DFT results

MS1 gives NaMgVO4 (Cmcm) a harmonic mean of the directional hole effective masses of 2.952 m_e.
PBEsol gives KRb2CsH4 (Cmmm, orthorhombic) a harmonic mean of the directional hole effective masses of 0.804 m_e, a Hill shear modulus of 8.85 GPa, an E_VRH of 21.36 GPa, a maximum zone-centre vibrational frequency of the computational cell of 731.5 1/cm, an E_mix (ref. Rb3KH4 and Cs3KH4, both Cmmm) of 0.595 meV per atom and a Poisson's ratio (Voigt–Reuss–Hill average) of 0.206.
mTASK predicts that ScAcSeO6 (P312, trigonal) has a harmonic mean of the directional hole effective masses of 1.276 m_e.
HSE06 predicts that Al2MgGeN4 (I-42m, tetragonal) (remark: doubtful) has a harmonic mean of the directional hole effective masses of 0.720 m_e.